Computed values

AlN, complex formed by an Al vacancy defect and B at the Al position, charge -1, spin 1, about C1 symmetry, nucleus: Al with 4 N at 1.87 to 1.95 Å, 1.95 Å from the atom with the most spin; HSE06 hybrid DFT (remark: the isotropic part lacks core polarization); smallest-magnitude principal component of A(²⁷Al): -11.8 MHz; intermediate-magnitude principal value of the ²⁷Al hyperfine tensor: -13.0 MHz; ²⁷Al principal hyperfine constant A<sub>ii</sub> (largest in magnitude): -13.0 MHz